formula  space group  functional  remark  formation energy referenced to the C2/c phases of HfTiS<sub>4</sub> and HfTiSe<sub>4</sub> [meV/atom]
ordered Hf<sub>0.5</sub>Ti<sub>0.5</sub>Se<sub>0.75</sub>S<sub>1.25</sub>  P1  HSE06  doubtful: it includes the strain energy of another functional's geometry  0.158
ordered Hf<sub>0.5</sub>Ti<sub>0.5</sub>Se<sub>1.25</sub>S<sub>0.75</sub>  P1  LDA  doubtful: it includes the strain energy of another functional's geometry  5.122